Simulation summary

Q: What does DFT-PBEsol give for KHCl2 (space group I4/mcm)?
A: The static permittivity is 7.9.

Q: What does PET-OMAD-S (machine-learned potential) give for cubic gallium arsenide?
A: The Vickers hardness (empirical estimate) is 5.676 GPa, the longitudinal speed of sound in a polycrystal is 4.639 km/s, the transverse speed of sound in a polycrystal is 2.667 km/s and the elastic Debye temperature is 311.3 K.
When GaAs (F-43m) is measured, the Knoop hardness is 7.5 GPa (sphalerite, single crystal, 25 g load, varies with orientation), the longitudinal speed of sound is 5.15 km/s (acoustic velocity for backward Brillouin scattering), the transverse speed of sound is 3.35 km/s (single crystal, 300 K, piezoelectrically active shear mode) and the Debye temperature is 344 K (cubic).

Task: estimate the r2SCAN+D3(BJ)-ATM result for rhombohedral Ag1 Br6 Li1 Sn2 (space group R3) (remark: without LO-TO splitting).
Answer: top optical phonon 220 cm⁻¹

Task: estimate the DFT-PBEsol result for LiTiRhPb (space group F-43m) (-0.5% uniaxial strain along [001]).
Answer: calculated band gap 1.04 eV

Task: estimate the DFT-r2SCAN result for Ta2O5 (space group Cmmm) (+4.5% shear strain between [001] and [100]).
Answer: lowest optical phonon at the zone centre (negative if imaginary) -34.90 cm⁻¹, mean electronic relative permittivity 4.896 and long-wavelength refractive index (mean over directions) 2.213
When unstrained Ta2O5 (phase not stated) is measured, the electronic permittivity is 4.84 (refractive index squared) and the refractive index is 2.24 (single crystal, at 514.5 nm).

Q: What does HSE03 give for tetragonal Cu1 Ga1 Mg4 (space group I422) (-1.5% biaxial strain parallel to (100))?
A: The density of states within about 0.2 eV of the Fermi level is 0.370 states/eV per atom and the mean in-plane stress, positive in tension is -0.320 GPa.

Q: What does DFT-HSE06 give for NiCuGa2 (space group I-4m2)?
A: The lowest optical phonon at the zone centre (negative if imaginary) is 124.0 cm⁻¹.

Task: estimate the DFT-PBEsol result for rhombohedral Ir1 K1 Se2 (space group R3m).
Answer: lowest optical phonon at the zone centre (negative if imaginary) 97.08 cm⁻¹

Task: estimate the DFT-HSE06 result for hexagonal Au1 Ca2 P2 Pd1 (space group P-6m2).
Answer: calculated band gap 0.00 eV

Task: estimate the WC result for gamma′-TiCo₃ (-0.75% biaxial strain parallel to (001)).
Answer: net moment 0.68 μB per atom

Task: estimate the DFT-r2SCAN result for GaAl2BP4 (space group R3m).
Answer: lowest optical phonon at the zone centre (negative if imaginary) 80.60 cm⁻¹

Q: What does DFT-r2SCAN give for orthorhombic Al2 As2 P3 Sb3 (space group Imm2)?
A: The density is 4.213 g/cm³, the mean distance to the nearest neighbour is 2.539 Å, the lattice constant a is 3.910 Å, the lattice constant b is 3.954 Å, the lattice constant c is 33.76 Å and the mean distance from the Sb site to its 4 nearest neighbours is 2.738 Å.

Task: estimate the DFT-r2SCAN result for trigonal Bi1 Ga1 O6 Se1 (space group P312) (in the BiGaTeO₆ lattice) (remark: without LO-TO splitting).
Answer: top optical phonon 652 cm⁻¹

Q: What does DFT-r2SCAN give for orthorhombic Ba1 Ga1 P1 Rh2 (space group Fmm2)?
A: The density of states within about 0.4 eV of the Fermi level is 0.272 states/eV per atom and the highest zone-centre vibration of the computed cell is 375.7 cm⁻¹.

Q: What does DFT-PBEsol give for tetragonal Au1 In3 Ti4 (space group P4/mmm)?
A: The volume is 17.9 Å³ per atom.

Q: What does DFT-PBEsol give for monoclinic InTaO₄ (indium tantalate) (space group P2₁/c)?
A: The mean electronic relative permittivity is 5.144 and the long-wavelength refractive index (mean over directions) is 2.268.

Task: estimate the PET-OMat-S+D3(BJ) (machine-learned potential) result for coesite (silica) (+1% biaxial strain in (010), no Poisson relaxation).
Answer: energy relative to the unstrained cell 1.962 meV/atom and mean in-plane stress, positive in tension 2.644 GPa

Q: What does DFT-HSE06 give for monoclinic Ag1 Ga1 S1 Te1 (space group Cc)?
A: The calculated smallest direct gap is 1.573 eV.

Task: estimate the DFT-PBEsol result for orthorhombic Ba1 N3 Ti2 (space group Immm).
Answer: volume 13.0 Å³ per atom

Q: What does revTPSS give for rhombohedral Be1 P2 Rb4 (space group R-3m)?
A: The calculated smallest direct gap is 1.309 eV.

Q: What does DFT-r2SCAN give for NaLiIn2Te4 (space group I-4) (remark: without LO-TO splitting)?
A: The top optical phonon is 263 cm⁻¹.

Q: What does PET-OMat-S (machine-learned potential) give for tetragonal Ba2 H4 Pt1 (space group I4/mmm)?
A: The energy of formation is -0.59 eV per atom.

Q: What does MACE-MPA-0 (machine-learned potential) give for rhombohedral Ir3 Nd2 Pt1 (space group R-3m)?
A: The shear modulus (Hill average) is 54.55 GPa, the Young's modulus (Hill average) is 147.6 GPa, the highest zone-centre vibration of the computed cell is 189.8 cm⁻¹, the energy of mixing from NdPt2 and NdIr2 in the Fd-3m structure is 18.01 meV/atom, the Poisson's ratio (Hill average) is 0.353 and the longitudinal speed of sound in a polycrystal is 3.969 km/s.

Task: estimate the WC result for orthorhombic Ag1 Cu5 La4 Pt2 (space group Fmm2).
Answer: density of states within about 0.4 eV of the Fermi level 0.634 states/eV per atom

Task: estimate the MS-PBEl result for monoclinic Ba2 In3 Mg1 (space group Cm) (remark: doubtful: it includes the strain energy of another functional's geometry).
Answer: energy of formation -0.47 eV per atom

Task: estimate the DFT (LDA) result for trigonal Cd1 Mg2 Te6 Zn3 (space group P3m1).
Answer: mean electron mass 0.10 electron masses

Q: What does DFT-PBEsol give for rhombohedral Ag1 F2 Rb1 (space group R-3m)?
A: The static permittivity is 4.0.

Task: estimate the DFT-r2SCAN result for GaAlB2N4 (space group R3m) (+1% biaxial strain in the (0001) plane).
Answer: lattice constant a 2.896 Å, lattice constant c 28.22 Å, density 4.238 g/cm³, mean distance to the nearest neighbour 1.667 Å, shortest distance from Ga to its first shell of neighbours 1.868 Å and longest distance from Ga to its first shell of neighbours 1.933 Å

Task: estimate the DFT-PBEsol result for Pt2AuCu (space group P4/mmm) (remark: without LO-TO splitting).
Answer: top optical phonon 197 cm⁻¹

Task: estimate the HISS result for rhombohedral Bi1 O6 Sb1 Zn2 (space group R-3).
Answer: calculated band gap 4.16 eV

Q: What does DFT-r2SCAN give for orthorhombic Co1 Ru1 Y2 Zn1 (space group Imm2)?
A: The volume is 18.9 Å³ per atom.

Q: What does DFT-PBEsol give for cubic Ir1 La1 Y1 Zn1 (space group F-43m)?
A: The bulk modulus is 92 GPa.